Calculated properties

formula & space group & theory & result \\
\hline
HfAs2O7 & P21/c & DFT-r2SCAN & number of electrons in occupied 2p states per O atom 5.0; band center ε_2p − E_VBM of occupied O states -2.05 eV \\
orthorhombic KBi(SO4)Cl2 & No. 19 & DFT-r2SCAN & average Bader charge of K 0.90 e; average Bader charge of Bi 1.95 e; average Bader charge of S 4.05 e; average Bader charge of Cl -0.63 e; average Bader charge of O -1.41 e \\
monoclinic La3Co4Ge4 & No. 12 & DFT-r2SCAN & net spin moment 0.00 μB/atom \\
orthorhombic CrTaO4 & No. 65 & r2SCAN+U & net spin moment 0.00 μB/atom \\
tetragonal TiRuPtAl & No. 119 & DFT-r2SCAN & V/N 14.4 Å3/atom \\
SrCaZn2In2 & P-3m1 & DFT-r2SCAN & mean Sr Bader volume 21.9 Å^3; mean Ca Bader volume 14.1 Å^3; mean Zn Bader volume 25.0 Å^3; mean In Bader volume 33.6 Å^3 \\
monoclinic Pt2Zn3 & No. 12 & DFT-r2SCAN & DOS at EF with SOC 0.31 per eV per atom; cohesive energy including spin-orbit coupling 3.42 eV atom⁻¹ \\
tetragonal MgCoAl5 & No. 123 & DFT-r2SCAN & volume-normalised absorption cross-section of a small spherical particle in water over 400–700 nm 10 μm²/μm³; volume-normalised absorption cross-section of a small spherical particle in water over 700–1350 nm 3.1 μm²/μm³ \\
monoclinic Cu6Zn2Ga & No. 12 & DFT-r2SCAN & elastic tensor component C44 69.5 GPa; elastic tensor component C55 35.3 GPa; elastic tensor component C66 78.7 GPa; elastic tensor component C15 41.2 GPa; elastic tensor component C25 -5.7 GPa; elastic tensor component C35 -31.9 GPa \\
rhombohedral NaPb2GaO6 & No. 146 & DFT-HSE06 & calculated direct band gap 1.58 eV; calculated band gap with SOC 1.55 eV; calculated min. direct gap (incl. SOC) 1.58 eV \\
monoclinic YAu6Ga & No. 12 & DFT-r2SCAN & unscreened Drude plasma frequency ħω_p 4.88 eV; minimum unscreened plasma energy over polarizations 3.90 eV; lowest plasmon energy 11.58 eV; plasmonic quality factor −ε1/ε2 at 633 nm 0.70; solar absorptance αs (opaque) 32 %; visible transmittance T_vis at a film thickness of 10 nm 25 % \\
tetragonal Zr4ZnSi & No. 124 & DFT-r2SCAN & Zr 4d contribution to N(EF) in states per eV per Zr atom 1.16; Zn 3d contribution to N(EF) in states per eV per Zn atom 0.024; Si 3p contribution to N(EF) in states per eV per Si atom 0.17 \\